Computed values

| Crystal | Symmetry | Theory | Calculated electronic band gap [eV] |
|---|---|---|---|
| Ba2MgCl6 | P-3m1 | DFT-PBE | 3.70 |